Computed values

Q: What does rev-vdW-DF2 give for the reaction Ru(chd)(CO)* → Ru(CO)* + chd* on Al/Ru-terminated RuAl(110) (chd: 1,3-cyclohexadiene) (remark: this method missed its lab check; the saddle has no imaginary mode on a rigid slab; close to its periodic image, so may depend on the cell's size; DFT didn't follow the whole path)?
A: The activation barrier from the adsorbed reactant is 1.11 eV.

Task: estimate the r2SCAN+rVV10//rev-vdW-DF2 result for the reaction TiCp2* → Ti(cyclo[CCHCHCHCH])(Cp)* + H* on Si-terminated C49-TiSi2(021) (axes a < c < b) (remark: the same calculation in rev-vdW-DF2 missed its lab check; the surface itself rearranges).
Answer: activation barrier from the adsorbed reactant 0.25 eV

Q: What does optB88-vdW//rev-vdW-DF2 give for the reaction CH2N* → HCN* + H* on Al-terminated D023-ZrAl3(110) (remark: the same calculation in rev-vdW-DF2 missed its lab check)?
A: The activation barrier from the adsorbed reactant is 1.23 eV.

Task: estimate the RPBE//rev-vdW-DF2 result for the reaction Rh(cod)(Cp)* → Rh(cyclo[CCH2CH2CHCHCH2CH2CH])(Cp)* + H* on Rh(211) precovered with 11.2 H per nm² (1.78 nm² cell, cod: 1,5-cyclooctadiene) (remark: an adsorbate's ring lies on the surface, and has nearly left its metal; the barrier may be too high, as the path starts above the reactants' lowest state; the reactant is unbound in this method, so this means little).
Answer: activation barrier from the adsorbed reactant 1.91 eV

Q: What does rev-vdW-DF2 give for the reaction Ir(EtCp)(CO)2* → Ir(cyclo[C(CHCH3)CHCHCHCH])(CO)2* + H* on Ir(111) precovered with 5.6 CO per nm² (in-plane cell area 1.61 nm²) (remark: this method missed its lab check on clean surfaces' barriers)?
A: The activation barrier from the adsorbed reactant is 0.73 eV.

Q: What does rev-vdW-DF2 give for the reaction Hf(N(CH3)2)2(Cp)* → Hf(N(CH3)2)2* + (Cp)* on Hf/N-terminated HfN(100) (remark: this method missed its lab check; the barrier may be too low, as DFT didn't follow the whole path; a much lower path may exist; DFT didn't follow the whole path)?
A: The activation barrier from the adsorbed reactant is 1.21 eV.

Task: estimate the rev-vdW-DF2 result for the reaction Ru(tmm)(CO)3* → Ru(CH2C(CH)CH2)(CO)3* + H* on Ru(10-15) precovered with 2.4 tmm per nm² (1.69 nm² cell, tmm: trimethylenemethane) (remark: this method missed its lab check on clean surfaces' barriers; a ligand is bound by another atom than usual; the barrier may be far too high, as the path may not begin at the reactant's lowest pose).
Answer: activation barrier from the adsorbed reactant 0.80 eV

Q: What does RPBE//rev-vdW-DF2 give for the reaction SiF2* → SiF* + F* on Mo/Si-terminated tetragonal MoSi2(110)?
A: The activation barrier from the adsorbed reactant is 1.00 eV and the energy of the transition state relative to the gas-phase reactant is -0.68 eV.

Task: estimate the r2SCAN+rVV10//rev-vdW-DF2 result for the decomposition of adsorbed CHC into adsorbed CH and adsorbed C on Al/Cu-terminated θ-CuAl₂(101) (remark: the same calculation in rev-vdW-DF2 missed its lab check; the saddle has no imaginary mode on a rigid slab; the surface itself rearranges).
Answer: activation barrier from the adsorbed reactant 1.30 eV

Task: estimate the RPBE//rev-vdW-DF2 result for the reaction (CH3)2NNH2* → N(CH3)2* + NH2* on Mo(110) precovered with 3.6 PF3 per nm² (1.12 nm² cell).
Answer: activation barrier from the adsorbed reactant 0.44 eV and energy of the transition state less that on the clean surface, both relative to the gas 0.05 eV

Q: What does rev-vdW-DF2 give for the reaction EtCpH* → (EtCp)* + H* on Ni/Si-terminated NiSi(111) precovered with 1.9 (EtCp) per nm² (1.54 nm² cell, EtCpH: 1-ethylcyclopentadiene) (remark: this method missed its lab check on clean surfaces' barriers)?
A: The activation barrier from the adsorbed reactant is 0.56 eV and the reverse activation barrier from the separately adsorbed products is 1.15 eV.

Q: What does r2SCAN+rVV10//rev-vdW-DF2 give for the reaction SiHCl3* → SiCl3* + H* on Si-terminated CoSi2(111) precovered with 2.7 Me-amd per nm² (1.49 nm² cell, Me-amd: N,N'-dimethylacetamidinate) (remark: the same calculation in rev-vdW-DF2 missed its lab check on clean surfaces' barriers; the layer has a lower arrangement that the search missed; the barrier may be too low, as DFT didn't follow the whole path)?
A: The activation barrier from the adsorbed reactant is 0.56 eV and the energy of the transition state relative to the gas-phase reactant is 0.11 eV.